DFT results

## K2AlGaS4 (C2)
PET-OMAD-S (machine-learned potential) results
speed of sound (shear waves, polycrystal): 1.918 km/s
Debye temperature from elastic constants: 214.4 K

## CdGe$_{4}$Te$_{5}$ (I4/mmm, No. 139), keeping the CdSn$_{4}$Te$_{5}$ lattice
r2SCAN results
remark: without LO-TO splitting
top zone-centre optical mode: 159 cm-1

## EuB$_{2}$ (I4/mmm, No. 139)
HSE06 results
remark: not the ground state
theoretical VBM–CBM gap: 0.00 eV

## LiTaIrAl (F-43m, No. 216), at 8 gigapascals
PBEsol results
remark: doubtful
direction-averaged optical dielectric constant: 20.84
static refractive index n(0) averaged over directions: 4.565